Computed values

TM gives Mn3Fe2Ge3 in Fmmm (remark: doubtful: it includes the strain energy of another functional's geometry) an energy of mixing from Mn5Ge3 and Fe5Ge3 in the Im-3m structure of -21.69 meV/atom.